formula  case  functional  remark  bond length averaged over the stretching bonds [angstrom]
amorphous SiO2 slab bearing 4.1 OH per square nanometer of surface  band of the C-H stretch of CH2 bonded to C and N (the higher in wavenumber of 2 such; one mode per cell) at the reacting site after the step O-H* + Hf(NEtMe)4 → O-Hf(NEtMe)3* + HNEtMe, cell area 1.5 nm²  rev-vdW-DF2  one small patch, and a learned potential made the glass; the product may have lower forms  1.109
bare Si(100), with buckled dimers (p(2×2))  band of the antisymmetric N-C stretch of CH3 bonded to N (mixed with the skeletal bend at Si bonded to N and three Si; rock of CH3 bonded to N; one mode per cell) at the reacting site after the step SiMe3(NMe2) → SiMe3* + NMe2*, 1.2 nm² cell  rev-vdW-DF2  the product may have lower forms  1.455
β-Si3N4(0001) with 6.0 NH2 and 6.0 NH per nm²  band of the Si-N stretch of NH2 bonded to Si (mixed with the motion of the slab's own bonds; 2 modes per cell) at the reacting site before the step N-MoF5* + NH3 → N-MoF4(NH2)* + HF (earlier: MoF6 binds at N-H and loses F as HF; one surface proton had also moved), 1.5 nm² cell  rev-vdW-DF2  -  1.726